We ran r2SCAN on MnFeSn [P-3m1, trigonal] and found that its shear modulus is 41 GPa and its Young's modulus is 109 GPa. We ran r2SCAN on InSe3 [P1, triclinic] and found that its theoretical Kane energy of the transition across the least direct gap is 0.12 eV. We ran r²SCAN+DMFT at 600 K with no U on the anions on LiTi4N4 [I4/m] and found that its weight of the conductivity under 0.5 eV by DMFT, as a share of the bands' is 94 %, its daylight transmittance of a metal's 10 nm film by DMFT is 37 %, its solar absorptance of a flat surface by DMFT is 39.9 %, its absorption coefficient at 5000 nm by DMFT is 40.2 per μm, its reflectance at 5000 nm by DMFT is 92 % and its paramagnet's gap in DMFT's optics is 0.0 eV. When Ba4GaSn3 [Pmm2] is calculated with G0W0@r²SCAN, the lifetime of electrons at 2 eV by G0W0 is 4.3 fs, the inelastic mean free path of electrons at 2 eV by G0W0 is 2.0 nm, the inelastic mean free path of electrons at 5 eV by G0W0 is 0.7 nm, the lifetime of holes at 2 eV by G0W0 is 2.8 fs and the inelastic mean free path of holes at 2 eV by G0W0 is 1.0 nm. When the (20-25) surface of Ti7Ni6 [R-3m] is calculated with r2SCAN, the work function is 3.9 eV. When La2Rh2Ge [C2/c, monoclinic] is calculated with r2SCAN, the formation energy is -0.9 eV per atom. When La2TiO5 [Pnma, orthorhombic] is calculated with HSE06, of the electrons alone, at long wavelengths, the birefringence is 0.032 and the refractive index is 1.984. When Cd2Si2AsP3 [C2, monoclinic] is calculated with derived from AMSET without the carriers' screening of phonons (r²SCAN's bands fitted to HSE06's, with spin-orbit coupling), and from the phonons' Boltzmann equation (r²SCAN), the peak figure of merit with electrons at 300 K for the calculated lattice is 0.0207. When the (001) facet of CeCr2Si2C [P4/mmm, tetragonal] is calculated with r2SCAN, the surface energy is 1.6 J/m². When the (112) facet of Sr2Pt4As3 [I-4m2, tetragonal] is calculated with r2SCAN, the work function is 4.0 eV. When Pr3Sb2Te [Immm, orthorhombic] is calculated with Meep, on r²SCAN+rVV10, the wire-grid extinction ratio at 248 nm is 33.5 dB and the wire-grid transmittance at 248 nm is 44 %. We ran the Bethe-Salpeter equation for an X-ray absorption spectrum (on r²SCAN's bands) on Sr4Cu2O7 [P21/c, monoclinic] (remark: at one of O's 4 sites) and found that its cross-section at the first peak of the O K edge by the Bethe-Salpeter equation is 2.31 Mb. We ran r2SCAN on Th2Zn17-type Sm2Fe15Al2 (remark: 4f levels left out) and found that its theoretical band gap is 0.0 eV. We ran r²SCAN+rVV10 on Sr2Ga [C2/m, monoclinic] and found that its volume is 40 Å³ per atom. When Ca3Ni8Pt [R-3m, rhombohedral] is calculated with r2SCAN, the density is 7.42 g/cm³, the energy above competing phases is -6 meV/atom, the cohesive energy is 4.35 eV/atom and the states at Fermi level is 0.64 per eV per atom. We ran r2SCAN on TbMn4Al8 [I4/mmm] and found that its volume is 15 Å³ per atom. When the (331) facet of Heusler Cu2TiIn [Fm-3m, cubic] is calculated with r2SCAN, the work function is 4.6 eV. We ran r²SCAN+U on Sc4V2O9 [P-3c1] and found that its formation energy is -3.4 eV per atom. When the (010) surface of In2V2O7 [C2/m] is calculated with r2SCAN, the surface energy is 0.8 J/m². We ran Boltzmann equation in r²SCAN, with Pt's mass set to 58.7 on YPtSb [F-43m, cubic] (temperature: 300, mass of: Pt, mass: 58.7) and found that its share of the lattice thermal conductivity that is tunnelling between modes at 300 K by the Boltzmann equation in r2SCAN, with one element's mass changed is 0.75 %, its share of the heat-carrying phonons' scattering that is by four-phonon collisions at 300 K by the Boltzmann equation in r2SCAN, with one element's mass changed is 7.8 %, its free path beyond which half of the heat is carried at 300 K by the Boltzmann equation in r2SCAN, with one element's mass changed is 34.2 nm, its lattice thermal conductivity along a at 300 K by the Boltzmann equation in r2SCAN, with one element's mass changed is 8.13 W/(m K), its lattice thermal conductivity along b at 300 K by the Boltzmann equation in r2SCAN, with one element's mass changed is 8.13 W/(m K) and its lattice thermal conductivity along c at 300 K by the Boltzmann equation in r2SCAN, with one element's mass changed is 8.13 W/(m K). When the (103) facet of LaPt2Si2 [P4/nmm, tetragonal] is calculated with r2SCAN, the surface energy is 1.3 J/m². We ran HSE06 on LiGd2RuO6 [P21/c] and found that its theoretical band gap is 2.6 eV. We ran r2SCAN on the (111) facet of Mn5B6 [Cmmm, orthorhombic] and found that its work function is 4.8 eV. When Sc2Fe3Ir [R-3m, rhombohedral] is calculated with r2SCAN, the formation energy is -0.5 eV per atom. We ran r2SCAN on the (112) facet of Y4Al4O11 [P1, triclinic] and found that its surface energy is 1.6 J/m². When ZnInAsSe [R3m, rhombohedral] is calculated with HSE06 with spin-orbit coupling, on the junction's k-mesh, the theoretical band gap of the junction's crystal, with spin-orbit coupling is 0.89 eV. We ran r2SCAN on ordered AlAs0.5P0.5 [R3m, rhombohedral] and found that its bulk modulus is 83 GPa. When Bi2FeS4 [Pnma, orthorhombic] is calculated with derived from displacements and Berry phases for the dielectric response (r²SCAN), the lowest polar vibration is 39 cm⁻¹. When Tl2BeCl4 [P21/m, monoclinic] is calculated with HSE06 with spin-orbit coupling where it matters, at 300 K, the density-of-states mass of the electrons in HSE06 is 0.98 mₑ. When the (0001) facet of K2BaO2 [P-3m1, trigonal] is calculated with r²SCAN+rVV10, the surface energy is 0.2 J/m². When ordered Mg0.2Zn0.8S [P3m1, trigonal] is calculated with an independent-particle absorption spectrum (r²SCAN, shifted to HSE06's gap), the theoretical height of the onset of absorption above the band gap is 0.07 eV, the birefringence at 589 nm is 0.008 and the refractive index at 589 nm is 2.30. We ran HSE06 on Na5YO4 [Immm, orthorhombic] and found that its theoretical least direct gap is 3.54 eV, its density is 3.12 g/cm³ and its energy above competing phases is 55 meV/atom.